First-principles data

[PET-OMat-S (machine-learned potential)] MgGa2S2Se2 (P1): formation energy from the elements = -0.8 eV atom⁻¹
[r2SCAN+rVV10] C16H8Br2P2O2 (P2_1/c) (remark: doubtful: the cells may differ in a second way, such as a distortion that only some of them made, so their differences needn't come from the stated change): formation energy from the elements = -0.1 eV atom⁻¹
[PBEsol] Au6Pd2Sn3Sb (Pmm2): formation energy from the elements = 0.0 eV atom⁻¹
[PBEsol+D3] Ga7N3Sb2As2 (P1) (remark: doubtful: it includes the strain energy of another functional's geometry): formation energy from the elements = -0.1 eV atom⁻¹
[PET-OMat-S (machine-learned potential)] ordered Cd0.625Hg0.375S0.875Te0.125 (Cm): formation energy from the elements = -0.4 eV atom⁻¹
[PET-OMAD-S (machine-learned potential)] Al4SSe5 (C2/m): formation energy from the elements = -0.8 eV atom⁻¹
[AM05] BeZnTe2 (Pm), Pm order with 58% unlike pairs (remark: doubtful: it includes the strain energy of another functional's geometry): formation energy from the elements = -0.3 eV atom⁻¹
[PBEsol] LiNaBi2Se4 (P2/m): formation energy from the elements = -0.7 eV atom⁻¹
[r2SCAN] Mo2Ag3Co3 (Amm2) (remark: doubtful: it includes the strain energy of another functional's geometry): formation energy from the elements = 0.6 eV atom⁻¹
[r2SCAN+rVV10] C8H4Cr2S8P2 (Cmce): formation energy from the elements = 0.4 eV atom⁻¹
[WC] MnAg3 (Pm-3m) (remark: not the ground state): formation energy from the elements = 0.2 eV atom⁻¹
[PBEsol] In5AlP4Sb2 (P3m1): formation energy from the elements = -0.1 eV atom⁻¹